First-principles data

Q: What does PBE0-D3(BJ)//ωB97X-D3(BJ) give for the gas-phase reaction MoH2Cp2 + SiH3OSiOSiH3 → MoH(SiH(OSiH3)2)Cp2 (second reactant: a molecular model of a twofold Si, which is a silylene; surface modeled: silica) (remark: not checked against measurements)?
A: The ΔH_rxn at 298 K is -205.0 kJ mol⁻¹.

Q: What does r2SCAN+rVV10//PBE0-D3(BJ) give for the gas-phase reaction vtms → Si(CH3)2(CHCH2) + CH3 (vtms: vinyltrimethylsilane, SiC5H12)?
A: The enthalpy of reaction at 298 K is 346.0 kJ mol⁻¹.

Q: What does PBE0-D3(BJ) give for the gas-phase reaction SiMe3(NHEt) → SiHMe3 + HN=CHMe (remark: not checked against measurements)?
A: The enthalpy of reaction at 298 K is 151.9 kJ mol⁻¹ and the entropy of reaction at 298 K and 1 bar is 156 J/(mol K).

Q: What does ωB97M(2)//PBE0-D3(BJ) give for the gas-phase reaction Bi(NMe2)3 + H2O → Bi(NMe2)2(OH) + HNMe2 (remark: not checked against measurements)?
A: The enthalpy of reaction at 298 K is -26.1 kJ mol⁻¹.